Simulation summary

At the HSE06 at r2SCAN's lattice level, nitrogen on the oxygen site in rutile stannic oxide (C2v-symmetric defect, net charge -1) shows a ⟨d(N–Sn)⟩ over 3 Sn neighbors of the defect N of 2.006 Å.